Simulation summary

When SnGa2ZnP4 in Pm, monoclinic is calculated with r2SCAN, the electron effective mass is 0.21 m_e.
When AlZn2AsSe2 in Imm2, orthorhombic is calculated with HSE06, the calculated bandgap is 2.53 eV.